Formula; Symmetry; System; Theory; Remark; E_surf [J/m²]
Mg2Cd3Te5; R3m; (11-20) surface, 9.2 Å film; PBEsol+D3; doubtful: it includes the strain energy of another functional's geometry; 0.44